Computed values

r2SCAN gives GaN (P63mc) with Sc on 1.39% of the Ga sites (6.1×10²⁰ cm⁻³) (periodic array of neutral dopants, at the undoped r2SCAN lattice, no spin-orbit coupling) (remark: the same calculation in HSE06 missed its lab check) a calculated shift in bandgap energy from the undoped to the doped crystal (host-like band edges) of 0.058 eV.